crystal	symmetry	system	functional	result
HgCd2Te2Se	Cmc21	-	r2SCAN+rVV10	E_nonpolar − E_polar 124 meV/atom
ZnGe2F6	C2/c	electrons	HSE06+SOC	Seebeck coefficient α for a doping density of 1e+18/cm³ at 600 K -789 μV K⁻¹; Seebeck coefficient α for a doping density of 1e+19/cm³ at 600 K -591 μV K⁻¹; Seebeck coefficient α for a doping density of 1e+20/cm³ at 600 K -392 μV K⁻¹; Seebeck coefficient α for a doping density of 1e+21/cm³ at 600 K -194 μV K⁻¹
NiErSi3	Cmmm, no. 65	-	r2SCAN	average on-site force constant of Er 143 N/m; average on-site force constant of Ni 207 N/m; average on-site force constant of Si 169 N/m
Al3Co3Si4	Im-3m, no. 229	-	r2SCAN	electrical resistivity at 300 K 30.0 μΩ-cm
Ca2NH	Fd-3m	-	r2SCAN	strongest IR peak position 335 1/cm; absolute infrared intensity of the most intense band 3476 km/mol; total integrated IR intensity 6371 km/mol; ω_LO,max 839 1/cm
CaC2S2O6F6	R-3, no. 148	-	HSE06	electronic contribution to the dielectric constant 2.00; refr. index 1.41; linear birefringence 0.005; sub-gap reflectivity R 0.029; electronic polarizability 14.7 Å³ per formula unit
SnCr8Cu3S16	R3m, no. 160	at 300 K	r2SCAN	frequency at which the normalised accumulated lattice thermal conductivity reaches 50% 53 1/cm; frequency at which the normalised accumulated lattice thermal conductivity reaches 90% 102 1/cm
AgSbF6	R-3, no. 148	-	r2SCAN	phonon cutoff frequency 678 1/cm; maximum longitudinal phonon frequency at the Gamma point 678 1/cm; ⟨ω_ph⟩ 268 1/cm; Θ_D from the first moment of the phonon DOS 513 K; maximum phonon gap width Δω_max 241 1/cm; ZPVE 49.8 meV/atom